Calculated properties

Crystal & Symmetry & Case & Method & Least direct gap by G0W0 from HSE06 [eV] & Excess of the least direct gap over the band gap by G0W0 from HSE06 [eV] \\
\hline
NaCd$_2$InS$_4$ & R32, rhombohedral & start: HSE06 & G₀W₀@HSE06 & 3.48 & 0.00 \\
TiMo$_6$Se$_8$ & P-1, triclinic & start: HSE06 & G₀W₀@HSE06 & 0.30 & 0.09 \\
Cs2HgSnO4 & I-4 & - & G₀W₀@HSE06 & 3.44 & 0.00 \\